Calculated properties

formula; symmetry; method; result
InAlS2; Fdd2; DFT-PBE; "mass per unit volume 3.35 g/cc; E_hull (compound itself excluded from the hull) 47 meV atom⁻¹; energy of cohesion 3.72 eV/atom"
(C2Cl6)(Cl2)2(NH3)2; P-3m1; r²SCAN+D4; mass per unit volume 1.55 g/cc